Simulation summary

At the DFT-LDA level, YGa3 (Pm-3m) (-2% biaxial strain in the (001) plane) shows a density of states N(E) averaged over approximately EF ± 0.2 eV of 0.400 states/eV per atom, a ⟨vF⟩ of 7.270 10⁵ m/s, an E_strain of 9.183 meV per atom and an average in-plane stress (tensile positive) of -3.980 GPa.
At the r²SCAN level, Zr3Al4 (#71) shows a density of states N(E) averaged over approximately EF ± 0.2 eV of 0.379 states/eV per atom.